{"formula": "polar o-ZrO₂ with 12.5% of the cations replaced by Ti", "case": "0 GPa, Zr₂₈Ti₄O₆₄ quasirandom supercell, single configuration", "xc": "r²SCAN+rVV10", "mean static relative permittivity at constant strain": 31.0, "static dielectric constant along the long a axis at fixed strain": 23.9, "b-axis static k value at fixed strain": 33.2, "static relative permittivity ε_r along the polar c-axis at constant strain": 35.8}